DFT results

Compound	Space group	Case	Method	Result
CdSc2O4	Fd-3m, no. 227	-	DFT (r2SCAN)	clamped-ion dielectric permittivity ε(∞) 4.20; lowest optical phonon frequency at Γ 127 cm^-1; highest zone-centre phonon wavenumber with the longitudinal-optical (LO) correction 656 cm^-1; mean polar phonon frequency 286 cm^-1; smallest principal static dielectric constant 15.3
niobium indium carbide MAX phase	P63/mmc, no. 194	-	DFT (r2SCAN)	bulk elastic modulus 169 GPa
rock-salt strontium oxide	-	-	r2SCANh	magnetic moment 0.00 μB/atom
CdZn3S4	P-43m	(100) surface	r2SCAN+rVV10	specific surface energy 0.84 J/m2